## Mg4Se3Te (space group Cm)
EV93 results
remark: doubtful
direction-averaged hole mass m_h (harmonic mean): 0.693 m₀

## Tl2H2I3Br (space group Fmm2)
PBEsol results
volume: 30.6 A^3/atom

## BaNb2O6 (space group Pbam)
PBEsol results
one-third of the trace of the high-frequency dielectric tensor: 5.399
direction-averaged n(0): 2.324

## In3Al4As7 (space group R3m)
SOGGA11 results
direction-averaged hole mass m_h (harmonic mean): 0.163 m₀

## Ta3NiPt (space group Fmm2)
OFR2 results
remark: doubtful: it includes the strain energy of another functional's geometry
formation energy referenced to the I4/mmm phases of Ta3Ni2 and Ta3Pt2: -11.42 meV/atom

## LiMgLaPd2 (space group I-4m2), +1.6% [100] uniaxial strain
OFR2 results
calculated band-gap energy: 0.00 eV

## Sc4IrPd3 (space group P4/mmm)
r²SCAN results
calculated band-gap energy: 0.00 eV

## MgTe (space group Pmmn)
r²SCAN results
remark: without LO-TO splitting
highest Γ-point phonon frequency: 291 cm⁻¹

## CaAg2SnTe4 (space group I-42m)
HSE06 results
average electron effective mass: 0.20 m₀

## Ti5MoAu2 (space group P-4m2)
PBEsol results
formation energy per atom: -0.37 eV per atom

## KMgN3O6 (space group R3)
r²SCAN results
average electron effective mass: 3.77 m₀

## Lu3As2S (space group P-3m1)
PBEsol results
N(E) within ~0.2 eV of E_F: 0.233 states/eV per atom
Hill-averaged shear modulus G_H: 63.35 GPa
Young's modulus E in the Hill approximation: 154.6 GPa
elastic constant C11: 171.3 GPa
elastic constant C12: 42.85 GPa
elastic constant C13: 62.06 GPa

## Li2BaS2 (space group I4/mmm)
DD-r2SCANH results
calculated direct band gap: 3.531 eV

## Cu2HgSiSSe3 (space group Cm)
r2SCAN+D3(BJ) results
remark: doubtful: it includes the strain energy of another functional's geometry
formation energy per atom: -0.39 eV per atom

## CoB (space group Cmcm)
r²SCAN results
ρ: 7.585 g cm⁻³
avg. NN distance r_NN: 1.944 angstrom
a-axis lattice constant: 2.841 angstrom
cell length b: 7.134 angstrom
lattice parameter c: 3.014 angstrom
mean distance d_avg of the 7 nearest atoms from the Co site: 2.099 angstrom
lab value: CoB (Pnma): density 7.25 g/cm³ (single crystal, 291 K, specific gravity)

## InGa5Al2Sb8 (space group R3m)
PET-OMAD-S (machine-learned potential) results
formation energy per atom: -0.11 eV per atom